First-principles data

Compound; Case; Theory; Remark; Binding energy Eb of the gallium 2p3/2 level with respect to the vacuum level of the surface without adsorbates (calibrated to one measured line) [eV]
clean GaN(101̄0); "surface Ga atom (bonded to 3 N, and to Cl of the adsorbate; level with the adsorbate-free surface's top heavy atom; one of 2 alike) beside intact adsorbed AlCl3, coverage 1.01 per nm²"; HSE06 ΔSCF on r2SCAN+rVV10 geometries; "its lab check passed, but had no case like this; its calibration, in a metal, may not carry over; at best metastable, as a reacted form is lower"; 1121.85
clean (010) surface of β-Ga₂O₃; "surface Ga atom (bonded to 4 O, and to Cl of the adsorbate; 0.3 Å below the adsorbate-free surface's top heavy atom) beside reacted ZrCl4 (split into Cl3Zr (on Ga and O) and Cl (on Ga)), coverage 0.73 per nm²"; HSE06 ΔSCF on r2SCAN+rVV10 geometries; "its lab check passed, but had no case like this; the surface is metastable, as it has a lower form; its calibration, in a metal, may not carry over; other products may be lower"; 1123.35